Simulation summary

We ran GGA-PBE on alpha-GeTe in R3m and found that its elastic stiffness coefficient c$_{33}$ is 34.8 GPa, its elastic stiffness coefficient c$_{44}$ is 25.2 GPa and its elastic stiffness coefficient c$_{66}$ is 34.8 GPa.
When bcc Li is calculated with vdW-DF3-opt2, the elastic stiffness coefficient c$_{33}$ is 15.0 GPa.